Simulation summary

Compound & Space group & System & Method & Remark & Result \\
\hline
intermetallic SrRhGa$_3$ & I4mm & (100) slab, t$_{film}$ = 13.0 Å & rev-vdW-DF2 & - & N(E) within ~0.2 eV of E$_F$ 0.564 states/eV per atom \\
Au$_3$Cu$_2$Ge (gold copper germanide) & P4/mmm & - & r2SCAN meta-GGA & - & unit-cell parameter a 3.115 Å; unit-cell parameter c 9.715 Å \\
wurtzite cadmium selenide & P6$_3$mc & Nb at the Cd position, 25% Nb doping & DFT (PBEsol) & doubtful: the moment doesn't fit the electron count, so bands are partly filled on this k-mesh & M$_{tot}$ per cell 2.378 μ_B; largest local magnetic moment (spin contribution) 1.504 μ_B \\
Fr$_2$Se$_3$ (francium selenide) & Cmc2$_1$ & - & HSE06 hybrid DFT & - & volume 42 Å³/atom \\